Relaxed structures from a DFT study of Nb on Hf's site next to interstitial O in HfO2 (P21/c)

They can include metastable forms and reference structures, such as a clean host or a free molecule. Learned potentials proposed many of the starting structures, and made any amorphous part.

A periodic cell (Hf47NbO97, charge -1), relaxed in HSE06:
145
Lattice="-4.2463 10.3485 -5.2284 4.2463 10.3485 5.2284 11.134 -5.1742 -5.2284" pbc="T T T"
Hf 7.769 7.49 -9.013
O 6.242 6.406 -7.965
O 6.683 3.898 -7.719
O 6.742 9.034 -7.745
O 8.594 6.865 -7.121
O 8.522 1.704 -7.041
O 3.426 6.865 -7.046
Hf 5.114 2.789 -6.754
Hf -0.013 7.967 -6.745
Hf 5.13 7.994 -6.742
Hf 7.594 10.453 -6.384
Hf 7.349 0.217 -6.291
Hf 2.222 5.379 -6.318
Hf 7.337 5.385 -6.319
Hf 2.207 10.578 -6.303
O 9.057 -0.883 -6.024
O 3.926 4.265 -6.013
O 9.048 4.308 -6.037
O -1.187 9.473 -6.042
O 3.905 9.458 -6.03
O 8.774 8.801 -5.511
O 10.886 -3.845 -5.372
O 10.881 1.341 -5.361
O 5.778 6.501 -5.364
O 10.872 6.586 -5.377
O 5.827 11.653 -5.361
O 5.773 1.338 -5.323
O 0.653 6.495 -5.341
O 0.621 11.679 -5.331
O 10.882 11.683 -5.327
O 6.259 3.858 -5.107
O 1.111 9.017 -5.103
O 6.203 9.019 -5.113
O 8.175 11.193 -4.514
O 8.093 0.877 -4.424
O 2.973 6.059 -4.441
O 8.089 6.081 -4.449
O -2.25 11.088 -4.427
O 2.961 11.25 -4.448
Hf 4.68 10.147 -4.163
Hf 9.819 -0.216 -4.139
Hf 4.687 4.974 -4.131
Hf 9.789 4.988 -4.147
Hf -0.464 10.13 -4.13
Hf 9.811 10.067 -4.052
Hf 9.801 15.293 -4.147
Hf 6.925 12.669 -3.754
Hf 6.91 2.379 -3.681
Hf 12.001 2.411 -3.697
Hf 12.002 7.547 -3.731
Hf 1.782 7.553 -3.701
Hf 6.946 7.592 -3.698
Hf 1.73 12.723 -3.685
Hf 12.019 12.707 -3.704
O -1.484 13.468 -3.629
O 8.635 -1.705 -3.4
O 3.48 3.499 -3.375
O 8.624 3.471 -3.415
O -1.635 8.605 -3.423
O 3.486 8.65 -3.412
O 3.473 13.823 -3.398
O 8.629 13.79 -3.428
O 8.516 8.792 -3.137
O 10.479 1.223 -2.754
O 5.35 11.612 -2.75
O 5.331 1.274 -2.7
O 0.201 6.432 -2.738
O 5.355 6.453 -2.743
O 10.439 6.453 -2.735
O 0.204 11.573 -2.722
O 10.463 11.58 -2.701
O 5.346 16.769 -2.719
O 5.813 -1.259 -2.484
O 0.662 3.927 -2.511
O 5.8 3.923 -2.479
O 10.915 3.948 -2.508
O 0.671 9.081 -2.494
O 5.793 9.104 -2.485
O 10.937 9.069 -2.472
O 0.679 14.194 -2.45
O 5.826 14.249 -2.512
O -1.614 15.182 -2.055
O 7.687 11.994 -1.867
O 2.499 1.729 -1.789
O 7.668 1.697 -1.824
O 12.661 1.892 -1.758
O 7.665 6.844 -1.81
O 2.521 6.883 -1.823
O 12.762 6.886 -1.841
O 2.54 12.038 -1.827
O 2.535 17.216 -1.808
Hf -0.906 2.802 -1.555
Nb -1.099 13.326 -1.594
Hf 4.212 2.838 -1.478
Hf 9.399 2.767 -1.518
Hf -0.899 7.978 -1.533
Hf 4.232 7.986 -1.522
Hf 4.232 13.15 -1.544
Hf 9.344 7.977 -1.45
Hf 1.335 0.189 -1.111
Hf 1.328 5.403 -1.096
Hf 6.453 5.384 -1.058
Hf 11.593 5.395 -1.092
Hf 1.293 10.603 -1.103
Hf 6.468 10.557 -1.077
Hf 1.302 15.733 -1.089
O 3.027 4.329 -0.765
O 8.18 4.259 -0.778
O 13.328 4.343 -0.813
O 3.031 9.474 -0.8
O 3.037 14.636 -0.796
O 8.141 9.434 -0.674
O 4.888 6.512 -0.103
O 10.036 6.486 -0.088
O 4.902 11.679 -0.13
O 0.244 3.837 0.099
O 10.514 3.829 0.11
O 0.217 9.047 0.114
O 5.36 9.027 0.121
O 10.496 9.021 0.146
O 0.174 14.238 0.096
O 5.366 14.192 0.109
O 0.226 19.349 0.107
O 5.343 3.859 0.153
O 2.026 6.067 0.807
O 7.237 6.066 0.796
O 12.35 6.058 0.797
O 2.056 11.233 0.789
O 7.22 11.264 0.807
O 2.065 16.39 0.795
Hf 8.929 4.932 1.088
Hf 3.779 10.134 1.069
Hf 8.92 10.14 1.132
Hf 3.787 15.309 1.073
Hf 3.683 4.953 1.213
Hf 6.029 7.542 1.523
Hf 11.162 7.539 1.549
Hf 6.024 12.735 1.533
O 2.614 8.633 1.802
O 2.587 13.82 1.802
O 7.732 8.653 1.855
O 4.507 6.464 2.501
O 4.445 11.614 2.476
O 4.916 9.096 2.721
Hf 3.341 7.97 3.704

A periodic cell (Hf47NbO97, charge -2, net moment 1 μB), relaxed in HSE06:
145
Lattice="-4.2463 10.3485 -5.2284 4.2463 10.3485 5.2284 11.134 -5.1742 -5.2284" pbc="T T T"
Hf 7.786 7.576 -8.951
O 6.211 6.43 -7.981
O 6.694 3.92 -7.743
O 6.672 9.115 -7.739
O 8.47 1.68 -7.052
O 8.452 7.041 -7.05
O 3.409 6.874 -7.041
Hf 5.137 2.808 -6.752
Hf 5.114 7.987 -6.761
Hf 0.003 8.003 -6.741
Hf 7.364 5.448 -6.373
Hf 7.311 0.18 -6.312
O 9.239 4.657 -6.314
Hf 2.221 5.398 -6.276
Hf 7.328 10.582 -6.322
O 9.058 -0.878 -6.04
O 3.931 4.283 -6.009
O -1.212 9.461 -5.994
O 3.939 9.495 -6.046
O 9.058 9.504 -6.033
O 10.89 -3.852 -5.357
O 5.779 1.351 -5.383
O 5.76 6.53 -5.363
O 10.9 11.682 -5.367
O 10.954 1.268 -5.337
O 0.637 6.513 -5.317
O 10.898 6.532 -5.338
O 0.653 11.672 -5.338
O 5.78 11.702 -5.316
O 6.295 3.904 -5.14
O 1.124 9.034 -5.114
O 6.245 9.037 -5.114
O 9.079 2.906 -4.722
O 8.117 6.131 -4.528
O 3.001 11.296 -4.483
O 7.967 0.684 -4.371
O 2.963 6.061 -4.419
O -2.185 11.214 -4.405
O 8.089 11.246 -4.437
Nb 9.68 4.835 -4.231
Hf 9.794 15.308 -4.158
Hf 9.785 -0.206 -4.143
Hf 4.687 4.95 -4.133
Hf -0.466 10.106 -4.102
Hf 4.671 10.143 -4.144
Hf 9.794 10.133 -4.145
Hf 4.668 15.302 -4.053
Hf 7.253 2.541 -3.795
Hf 11.987 2.371 -3.715
Hf 6.909 7.541 -3.725
Hf 11.981 7.5 -3.707
Hf 1.742 7.559 -3.674
Hf 1.774 12.721 -3.685
Hf 6.906 12.718 -3.68
Hf 12.022 12.715 -3.713
O 8.643 -1.766 -3.433
O 3.465 3.475 -3.414
O -1.642 8.589 -3.41
O 3.479 8.662 -3.414
O 8.601 8.663 -3.401
O -1.62 13.823 -3.437
O 8.612 13.827 -3.404
O 3.443 13.86 -3.28
O 8.352 4.102 -2.875
O 5.344 6.442 -2.764
O 10.433 11.603 -2.758
O 5.346 1.266 -2.714
O 10.439 1.256 -2.715
O 0.195 6.42 -2.701
O 10.427 6.411 -2.713
O 0.197 11.615 -2.729
O 5.329 11.608 -2.717
O 5.34 16.799 -2.684
O 5.836 -1.248 -2.495
O 0.669 3.903 -2.494
O 5.759 3.926 -2.506
O 10.902 3.871 -2.505
O 0.673 9.082 -2.495
O 5.81 9.098 -2.501
O 10.919 9.075 -2.5
O 0.675 14.275 -2.49
O 5.804 14.264 -2.461
O 7.731 1.738 -1.905
O 2.519 1.696 -1.815
O 12.771 1.704 -1.834
O 2.543 6.874 -1.83
O 7.653 6.862 -1.832
O 12.763 6.864 -1.822
O 2.524 12.019 -1.818
O 7.655 12.057 -1.817
O 2.542 17.23 -1.814
Hf -0.907 2.797 -1.537
Hf 4.263 2.785 -1.55
Hf 9.366 2.888 -1.451
Hf 4.252 7.968 -1.538
Hf 9.356 7.95 -1.529
Hf 4.216 13.141 -1.487
Hf -0.902 13.163 -1.522
Hf -1.018 7.983 -1.395
Hf 1.332 0.213 -1.083
Hf 6.48 0.277 -1.137
Hf 6.529 5.334 -1.108
Hf 1.349 5.388 -1.094
Hf 11.562 5.39 -1.11
Hf 1.293 10.54 -1.074
Hf 6.48 10.556 -1.078
Hf 1.339 15.741 -1.088
O 3.059 4.284 -0.803
O 13.284 4.285 -0.807
O 3.054 9.456 -0.796
O 8.181 9.468 -0.789
O 3.035 14.634 -0.754
O 8.077 4.136 -0.497
O 4.943 6.482 -0.152
O 9.998 6.481 -0.097
O 4.903 11.665 -0.099
O 0.233 3.833 0.104
O 5.37 3.831 0.121
O 10.499 3.869 0.148
O 0.284 9.038 0.111
O 5.374 9.009 0.114
O 10.476 8.983 0.109
O 0.228 14.198 0.12
O 5.353 14.192 0.138
O 0.224 19.363 0.103
O 12.325 6.048 0.78
O 2.113 6.075 0.785
O 7.245 6.095 0.8
O 2.091 11.232 0.792
O 7.226 11.236 0.797
O 2.065 16.39 0.801
Hf 3.809 4.966 1.061
Hf 3.783 10.122 1.078
Hf 8.974 10.187 1.099
Hf 3.777 15.303 1.12
Hf 11.151 7.539 1.53
Hf 6.055 7.555 1.521
Hf 6.021 12.712 1.537
O 2.595 8.64 1.816
O 7.752 8.685 1.845
O 2.586 13.803 1.823
O 4.474 6.443 2.477
O 4.444 11.597 2.499
O 4.925 9.096 2.728
Hf 3.345 7.976 3.68

A periodic cell (Hf47NbO97, charge -1), relaxed in DD-r2SCAN (22% exact exchange):
145
Lattice="-4.2408 10.328 -5.2028 4.2408 10.328 5.2028 11.0645 -5.164 -5.2028" pbc="T T T"
Hf 7.701 7.48 -8.974
O 6.176 6.394 -7.926
O 6.631 3.893 -7.691
O 6.689 9.015 -7.715
O 8.521 6.854 -7.09
O 8.442 1.722 -6.993
O 3.372 6.869 -7
Hf 5.068 2.781 -6.723
Hf -0.035 7.95 -6.713
Hf 5.082 7.976 -6.713
Hf 7.531 10.425 -6.353
Hf 7.29 0.215 -6.263
Hf 2.187 5.366 -6.29
Hf 7.278 5.373 -6.295
Hf 2.173 10.554 -6.274
O 9.004 -0.861 -6.015
O 3.898 4.274 -6.002
O 8.995 4.316 -6.025
O -1.189 9.477 -6.032
O 3.875 9.457 -6.02
O 8.707 8.769 -5.48
O 10.806 -3.835 -5.345
O 5.718 1.338 -5.293
O 10.801 1.341 -5.332
O 0.625 6.485 -5.312
O 5.728 6.493 -5.338
O 10.793 6.574 -5.348
O 5.772 11.633 -5.333
O 0.592 11.659 -5.301
O 10.801 11.658 -5.3
O 6.217 3.85 -5.09
O 1.092 8.999 -5.085
O 6.158 9.006 -5.097
O 8.109 11.159 -4.485
O 8.025 0.86 -4.389
O 2.93 6.031 -4.407
O 8.027 6.06 -4.42
O -2.268 11.051 -4.396
O 2.917 11.211 -4.413
Hf 9.756 -0.212 -4.121
Hf 4.652 4.97 -4.113
Hf 9.728 4.981 -4.13
Hf -0.479 10.117 -4.112
Hf 4.643 10.132 -4.145
Hf 9.74 15.266 -4.131
Hf 9.75 10.051 -4.036
Hf 6.86 2.379 -3.665
Hf 11.927 2.407 -3.683
Hf 1.756 7.543 -3.686
Hf 11.928 7.536 -3.714
Hf 6.904 7.588 -3.687
Hf 6.877 12.648 -3.739
Hf 1.706 12.702 -3.67
Hf 11.944 12.685 -3.69
O -1.485 13.441 -3.629
O 8.591 -1.72 -3.404
O 8.58 3.449 -3.416
O 3.462 3.476 -3.377
O -1.627 8.57 -3.427
O 3.467 8.617 -3.414
O 8.586 13.747 -3.429
O 3.455 13.778 -3.399
O 8.466 8.776 -3.12
O 10.41 1.218 -2.736
O 5.286 1.272 -2.683
O 0.181 6.419 -2.723
O 5.314 6.442 -2.73
O 10.369 6.44 -2.719
O 0.178 11.557 -2.702
O 5.307 11.588 -2.734
O 10.395 11.555 -2.686
O 5.3 16.735 -2.703
O 5.78 -1.253 -2.478
O 0.653 3.922 -2.507
O 5.767 3.919 -2.475
O 10.857 3.942 -2.503
O 0.661 9.07 -2.491
O 5.759 9.089 -2.481
O 10.882 9.053 -2.468
O 5.794 14.222 -2.508
O 0.673 14.172 -2.449
O -1.612 15.147 -2.04
O 2.462 1.746 -1.765
O 7.609 1.712 -1.803
O 7.609 6.847 -1.79
O 2.486 6.889 -1.803
O 12.677 6.891 -1.817
O 2.505 12.031 -1.804
O 7.631 11.985 -1.847
O 2.499 17.203 -1.782
O 12.583 1.892 -1.741
Nb -1.095 13.289 -1.588
Hf -0.909 2.794 -1.55
Hf 4.184 2.83 -1.473
Hf 9.346 2.759 -1.513
Hf -0.902 7.96 -1.528
Hf 4.206 7.966 -1.519
Hf 4.206 13.12 -1.539
Hf 9.293 7.961 -1.441
Hf 1.319 0.186 -1.11
Hf 1.312 5.39 -1.095
Hf 6.413 5.372 -1.057
Hf 11.528 5.381 -1.09
Hf 6.428 10.533 -1.074
Hf 1.279 10.578 -1.099
Hf 1.288 15.7 -1.088
O 3.019 4.339 -0.782
O 8.146 4.268 -0.792
O 13.268 4.349 -0.829
O 3.022 9.472 -0.814
O 3.029 14.626 -0.811
O 8.105 9.43 -0.679
O 4.85 6.499 -0.1
O 9.978 6.475 -0.084
O 4.867 11.657 -0.126
O 0.244 3.829 0.089
O 10.465 3.821 0.102
O 5.32 3.85 0.144
O 0.219 9.027 0.106
O 5.335 9.006 0.112
O 10.448 9.003 0.139
O 0.174 14.206 0.087
O 5.343 14.162 0.1
O 0.228 19.307 0.097
O 2.002 6.039 0.812
O 7.187 6.038 0.806
O 12.276 6.027 0.806
O 2.029 11.19 0.802
O 7.169 11.225 0.82
O 2.039 16.337 0.806
Hf 8.886 4.926 1.081
Hf 3.76 10.116 1.062
Hf 8.877 10.124 1.127
Hf 3.769 15.283 1.066
Hf 3.668 4.95 1.202
Hf 5.998 7.532 1.512
Hf 11.106 7.527 1.538
Hf 5.993 12.714 1.523
O 2.613 8.597 1.775
O 7.71 8.618 1.831
O 2.59 13.773 1.773
O 4.485 6.453 2.489
O 4.42 11.589 2.466
O 4.901 9.08 2.698
Hf 3.331 7.949 3.682

A periodic cell (Hf47NbO97, charge -2, net moment 1 μB), relaxed in DD-r2SCAN (22% exact exchange):
145
Lattice="-4.2408 10.328 -5.2028 4.2408 10.328 5.2028 11.0645 -5.164 -5.2028" pbc="T T T"
Hf 7.718 7.563 -8.913
O 6.149 6.415 -7.942
O 6.641 3.912 -7.716
O 6.621 9.099 -7.712
O 8.393 1.692 -7.011
O 3.358 6.877 -6.995
O 8.377 7.039 -7.009
Hf 5.091 2.799 -6.722
Hf -0.018 7.983 -6.711
Hf 5.069 7.966 -6.733
Hf 7.253 0.179 -6.285
O 9.178 4.646 -6.302
Hf 7.307 5.433 -6.349
Hf 7.27 10.556 -6.295
Hf 2.187 5.384 -6.249
O 9.005 -0.856 -6.03
O 3.903 4.291 -6.001
O -1.213 9.459 -5.984
O 3.912 9.489 -6.034
O 9.006 9.5 -6.024
O 5.729 1.353 -5.352
O 10.813 -3.843 -5.33
O 10.879 1.264 -5.311
O 0.608 6.502 -5.288
O 5.707 6.516 -5.338
O 10.82 6.516 -5.311
O 0.625 11.647 -5.311
O 5.728 11.679 -5.289
O 10.822 11.658 -5.34
O 6.252 3.897 -5.124
O 1.109 9.014 -5.096
O 6.204 9.016 -5.099
O 9.018 2.9 -4.694
O 8.056 6.114 -4.509
O 2.961 11.258 -4.45
O 2.92 6.032 -4.387
O -2.203 11.172 -4.372
O 8.022 11.203 -4.404
O 7.904 0.676 -4.341
Nb 9.62 4.83 -4.212
Hf 9.721 -0.201 -4.126
Hf 4.65 4.942 -4.118
Hf -0.478 10.089 -4.085
Hf 4.636 10.124 -4.127
Hf 9.734 10.115 -4.129
Hf 9.733 15.279 -4.142
Hf 4.635 15.271 -4.032
Hf 7.192 2.537 -3.775
Hf 11.915 2.366 -3.702
Hf 1.719 7.547 -3.659
Hf 6.861 7.528 -3.713
Hf 11.909 7.489 -3.693
Hf 1.752 12.698 -3.67
Hf 6.859 12.694 -3.665
Hf 11.949 12.692 -3.7
O 8.6 -1.779 -3.437
O 3.445 3.449 -3.418
O -1.633 8.553 -3.415
O 3.462 8.627 -3.416
O 8.559 8.629 -3.402
O -1.611 13.775 -3.442
O 8.57 13.779 -3.408
O 3.424 13.817 -3.272
O 8.289 4.106 -2.855
O 5.306 6.423 -2.752
O 5.307 1.261 -2.703
O 10.37 1.253 -2.701
O 0.174 6.408 -2.685
O 10.361 6.395 -2.7
O 0.182 11.59 -2.715
O 5.286 11.581 -2.701
O 10.365 11.576 -2.742
O 5.299 16.763 -2.668
O 5.802 -1.245 -2.491
O 0.662 3.897 -2.49
O 5.724 3.91 -2.505
O 10.841 3.864 -2.502
O 0.664 9.064 -2.49
O 5.779 9.078 -2.498
O 10.863 9.058 -2.496
O 0.667 14.247 -2.486
O 5.774 14.235 -2.455
O 7.677 1.742 -1.888
O 2.486 1.707 -1.795
O 12.687 1.718 -1.811
O 2.511 6.875 -1.809
O 7.602 6.856 -1.816
O 12.677 6.871 -1.797
O 2.492 12.01 -1.793
O 7.599 12.048 -1.795
O 2.509 17.209 -1.794
Hf -0.909 2.788 -1.531
Hf 4.235 2.774 -1.545
Hf 4.228 7.944 -1.533
Hf 9.306 7.93 -1.525
Hf -0.903 13.13 -1.519
Hf 4.19 13.111 -1.479
Hf 9.316 2.876 -1.448
Hf -1.015 7.96 -1.394
Hf 1.317 0.207 -1.083
Hf 6.441 0.269 -1.134
Hf 6.503 5.308 -1.113
Hf 1.335 5.371 -1.093
Hf 11.499 5.374 -1.109
Hf 1.282 10.514 -1.072
Hf 6.442 10.53 -1.077
Hf 1.325 15.704 -1.087
O 3.051 4.289 -0.819
O 13.228 4.294 -0.825
O 3.047 9.451 -0.811
O 8.149 9.463 -0.805
O 3.028 14.621 -0.766
O 8.039 4.122 -0.491
O 4.914 6.464 -0.154
O 9.939 6.466 -0.096
O 4.871 11.64 -0.097
O 0.234 3.824 0.094
O 5.349 3.817 0.111
O 10.455 3.858 0.139
O 0.287 9.013 0.101
O 5.352 8.985 0.104
O 10.429 8.962 0.1
O 0.231 14.165 0.11
O 5.331 14.161 0.13
O 0.227 19.322 0.092
O 2.092 6.042 0.794
O 12.252 6.017 0.789
O 7.201 6.065 0.805
O 2.068 11.189 0.803
O 7.178 11.194 0.805
O 2.04 16.337 0.809
Hf 3.796 4.957 1.051
Hf 3.767 10.102 1.07
Hf 8.932 10.167 1.09
Hf 3.76 15.276 1.113
Hf 6.027 7.538 1.507
Hf 11.096 7.525 1.518
Hf 5.991 12.688 1.525
O 2.598 8.602 1.788
O 7.729 8.648 1.817
O 2.589 13.756 1.795
O 4.451 6.427 2.465
O 4.419 11.571 2.489
O 4.913 9.077 2.704
Hf 3.34 7.955 3.657

A periodic cell (Hf47NbO97, charge -1), relaxed in r2SCAN:
145
Lattice="-4.2421 10.3633 -5.2226 4.2421 10.3633 5.2226 11.0983 -5.1817 -5.2226" pbc="T T T"
Hf 7.729 7.501 -9.01
O 6.197 6.414 -7.958
O 6.661 3.906 -7.718
O 6.718 9.045 -7.741
O 8.55 6.87 -7.118
O 8.475 1.728 -7.017
O 3.391 6.893 -7.023
Hf 5.091 2.795 -6.747
Hf -0.022 7.982 -6.737
Hf 5.105 8.008 -6.736
Hf 7.563 10.464 -6.379
Hf 7.315 0.221 -6.288
Hf 2.2 5.389 -6.316
Hf 7.301 5.393 -6.32
Hf 2.186 10.596 -6.3
O -1.183 9.509 -6.058
O 9.033 -0.863 -6.039
O 3.915 4.29 -6.028
O 9.024 4.331 -6.05
O 3.892 9.491 -6.046
O 8.73 8.801 -5.502
O 10.836 -3.847 -5.367
O 10.831 1.347 -5.354
O 5.746 6.515 -5.359
O 10.826 6.594 -5.369
O 5.79 11.673 -5.355
O 5.737 1.343 -5.315
O 0.631 6.507 -5.334
O 0.598 11.699 -5.324
O 10.831 11.699 -5.323
O 6.242 3.862 -5.107
O 1.106 9.029 -5.103
O 6.181 9.035 -5.112
O 8.135 11.196 -4.498
O 8.052 0.862 -4.403
O 2.945 6.051 -4.421
O 8.055 6.081 -4.434
O -2.264 11.089 -4.412
O 2.932 11.249 -4.427
Hf 4.661 10.162 -4.159
Hf 9.787 -0.218 -4.134
Hf 4.67 4.981 -4.127
Hf 9.759 4.993 -4.143
Hf -0.471 10.145 -4.128
Hf 9.769 15.313 -4.144
Hf 9.782 10.08 -4.049
Hf 6.896 12.686 -3.755
Hf 6.88 2.382 -3.681
Hf 11.958 2.411 -3.698
Hf 1.765 7.564 -3.702
Hf 6.922 7.606 -3.702
Hf 11.961 7.556 -3.729
Hf 1.715 12.742 -3.687
Hf 11.975 12.724 -3.706
O -1.487 13.489 -3.653
O 8.613 -1.726 -3.419
O 3.474 3.486 -3.393
O 8.604 3.46 -3.432
O -1.627 8.599 -3.442
O 3.479 8.646 -3.429
O 3.468 13.823 -3.415
O 8.61 13.793 -3.445
O 8.492 8.801 -3.137
O 10.437 1.22 -2.747
O 5.299 1.276 -2.696
O 0.182 6.441 -2.735
O 5.328 6.463 -2.742
O 10.394 6.461 -2.73
O 0.181 11.594 -2.716
O 5.319 11.628 -2.746
O 10.419 11.595 -2.698
O 5.312 16.791 -2.715
O 5.801 -1.257 -2.485
O 0.662 3.937 -2.514
O 5.788 3.933 -2.483
O 10.889 3.956 -2.51
O 0.671 9.101 -2.497
O 5.779 9.121 -2.487
O 10.914 9.085 -2.473
O 0.684 14.223 -2.459
O 5.814 14.272 -2.515
O -1.617 15.207 -2.054
O 7.651 12.027 -1.85
O 7.631 1.719 -1.807
O 2.473 1.752 -1.77
O 2.496 6.913 -1.808
O 7.63 6.872 -1.791
O 12.711 6.915 -1.821
O 2.515 12.073 -1.808
O 2.51 17.262 -1.786
O 12.616 1.901 -1.745
Hf -0.906 2.81 -1.554
Nb -1.094 13.334 -1.595
Hf 4.198 2.845 -1.477
Hf 9.373 2.772 -1.516
Hf -0.899 7.992 -1.532
Hf 4.219 7.999 -1.522
Hf 4.219 13.17 -1.543
Hf 9.319 7.994 -1.445
Hf 1.323 0.193 -1.116
Hf 1.315 5.414 -1.101
Hf 6.429 5.394 -1.063
Hf 11.554 5.405 -1.095
Hf 1.284 10.618 -1.104
Hf 6.442 10.575 -1.079
Hf 1.292 15.759 -1.095
O 8.165 4.282 -0.797
O 3.026 4.356 -0.789
O 13.299 4.366 -0.835
O 3.03 9.505 -0.818
O 3.036 14.677 -0.817
O 8.125 9.466 -0.687
O 4.859 6.521 -0.104
O 9.996 6.497 -0.086
O 4.875 11.698 -0.129
O 0.248 3.843 0.092
O 10.493 3.833 0.105
O 5.335 3.863 0.145
O 5.352 9.036 0.116
O 10.476 9.033 0.142
O 0.224 9.057 0.109
O 5.358 14.21 0.103
O 0.18 14.255 0.092
O 0.231 19.373 0.1
O 12.303 6.047 0.812
O 2.009 6.064 0.814
O 7.202 6.056 0.813
O 2.036 11.229 0.807
O 7.185 11.262 0.826
O 2.044 16.393 0.811
Hf 8.907 4.938 1.087
Hf 3.77 10.146 1.069
Hf 8.898 10.153 1.133
Hf 3.778 15.331 1.071
Hf 3.676 4.965 1.204
Hf 11.127 7.548 1.543
Hf 6.009 7.552 1.516
Hf 6.003 12.752 1.527
O 2.614 8.627 1.781
O 7.724 8.646 1.833
O 2.591 13.821 1.777
O 4.488 6.476 2.496
O 4.422 11.629 2.473
O 4.912 9.113 2.711
Hf 3.336 7.982 3.699

A periodic cell (Hf47NbO97, charge -2, net moment 1 μB), relaxed in r2SCAN:
145
Lattice="-4.2421 10.3633 -5.2226 4.2421 10.3633 5.2226 11.0983 -5.1817 -5.2226" pbc="T T T"
Hf 7.749 7.582 -8.948
O 6.173 6.435 -7.973
O 6.672 3.925 -7.741
O 6.652 9.13 -7.738
O 8.428 1.695 -7.038
O 3.378 6.902 -7.018
O 8.411 7.061 -7.034
Hf 5.093 7.999 -6.756
Hf 5.115 2.813 -6.744
Hf -0.005 8.015 -6.735
Hf 7.331 5.454 -6.374
Hf 7.278 0.183 -6.31
O 9.208 4.66 -6.334
Hf 2.2 5.408 -6.274
Hf 7.295 10.597 -6.321
O 9.033 -0.861 -6.054
O 3.929 9.522 -6.06
O 3.92 4.307 -6.025
O -1.208 9.493 -6.01
O 9.035 9.533 -6.049
O 10.842 -3.857 -5.352
O 5.749 1.359 -5.373
O 5.724 6.54 -5.359
O 10.852 11.699 -5.362
O 10.91 1.266 -5.335
O 0.614 6.525 -5.311
O 10.849 6.54 -5.335
O 0.632 11.687 -5.334
O 5.745 11.719 -5.312
O 6.277 3.911 -5.14
O 1.123 9.045 -5.115
O 6.229 9.047 -5.115
O 9.047 2.906 -4.717
O 8.085 6.14 -4.525
O 2.976 11.294 -4.464
O 7.933 0.678 -4.357
O 2.935 6.051 -4.4
O -2.199 11.211 -4.387
O 8.049 11.241 -4.418
Nb 9.65 4.846 -4.231
Hf 9.763 15.326 -4.155
Hf 9.753 -0.209 -4.14
Hf 4.669 4.954 -4.131
Hf -0.471 10.118 -4.101
Hf 9.764 10.144 -4.142
Hf 4.655 10.154 -4.141
Hf 4.654 15.318 -4.047
Hf 7.219 2.544 -3.791
Hf 11.946 2.369 -3.719
Hf 6.879 7.55 -3.727
Hf 11.94 7.508 -3.709
Hf 1.728 7.568 -3.676
Hf 1.759 12.735 -3.686
Hf 6.878 12.731 -3.681
Hf 11.979 12.73 -3.716
O 8.623 -1.786 -3.451
O -1.611 13.822 -3.457
O 3.458 3.46 -3.433
O -1.633 8.582 -3.432
O 3.474 8.655 -3.432
O 8.582 8.66 -3.416
O 8.594 13.826 -3.422
O 3.438 13.86 -3.291
O 8.314 4.119 -2.871
O 5.317 6.444 -2.762
O 10.389 11.614 -2.753
O 5.319 1.265 -2.715
O 10.395 1.257 -2.715
O 0.176 6.429 -2.699
O 10.384 6.418 -2.711
O 0.183 11.628 -2.728
O 5.299 11.62 -2.714
O 5.311 16.82 -2.68
O 5.824 -1.248 -2.499
O 0.671 3.911 -2.497
O 5.744 3.926 -2.509
O 10.876 3.878 -2.509
O 0.674 9.094 -2.499
O 5.8 9.11 -2.504
O 10.896 9.089 -2.503
O 0.676 14.297 -2.493
O 5.795 14.285 -2.462
O 7.697 1.75 -1.892
O 2.495 1.714 -1.8
O 12.721 1.724 -1.817
O 2.52 6.9 -1.813
O 7.624 6.879 -1.821
O 12.712 6.893 -1.803
O 2.501 12.052 -1.797
O 7.62 12.09 -1.799
O 2.518 17.271 -1.796
Hf -0.906 2.802 -1.535
Hf 4.249 2.788 -1.548
Hf 9.343 2.892 -1.452
Hf 4.241 7.977 -1.537
Hf 9.331 7.963 -1.528
Hf -0.901 13.182 -1.524
Hf 4.204 13.16 -1.484
Hf -1.012 7.988 -1.404
Hf 1.32 0.214 -1.089
Hf 6.456 0.276 -1.141
Hf 6.512 5.336 -1.115
Hf 1.34 5.394 -1.1
Hf 11.525 5.398 -1.114
Hf 1.284 10.554 -1.08
Hf 6.456 10.571 -1.082
Hf 1.328 15.764 -1.093
O 3.059 4.305 -0.824
O 13.257 4.309 -0.829
O 3.054 9.485 -0.817
O 8.167 9.497 -0.81
O 3.034 14.673 -0.774
O 8.058 4.144 -0.5
O 4.921 6.489 -0.155
O 9.96 6.49 -0.097
O 4.879 11.681 -0.099
O 0.239 3.835 0.096
O 5.364 3.83 0.115
O 10.482 3.87 0.142
O 0.293 9.041 0.1
O 5.367 9.016 0.107
O 10.456 8.992 0.103
O 0.234 14.213 0.114
O 5.345 14.209 0.133
O 0.23 19.387 0.095
O 12.28 6.037 0.795
O 2.096 6.063 0.8
O 7.215 6.085 0.814
O 2.072 11.226 0.808
O 7.194 11.231 0.811
O 2.045 16.392 0.814
Hf 3.804 4.97 1.059
Hf 3.775 10.132 1.076
Hf 8.953 10.197 1.097
Hf 3.768 15.322 1.118
Hf 11.118 7.546 1.523
Hf 6.036 7.561 1.513
Hf 6.001 12.727 1.529
O 2.6 8.631 1.792
O 7.743 8.678 1.821
O 2.59 13.802 1.8
O 4.453 6.449 2.473
O 4.421 11.61 2.496
O 4.923 9.11 2.718
Hf 3.342 7.988 3.674
